| formula | case | theory | closest C-Ir approach [Å] | Bader charge qB of the C impurity [e] | Voronoi volume of the carbon solute atom [Å^3] |
|---|---|---|---|---|---|
| C interstitial at the asymmetric Σ75 (3 -4 0)/(2 -11 10) grain boundary in fcc Ir (misorientation 52.2°) | site ranked 113 of 160 from the most stable by a learned potential, 0.9 solute atoms per nm² | r2SCAN | 1.90 | -0.46 | 10.1 |